DFT results

When CdHg3Te4 [P-43m] is calculated with LDA, the energy of mixing ΔE_mix (reference states: CdTe and HgTe, both in space group F-43m) is 2.737 meV atom⁻¹.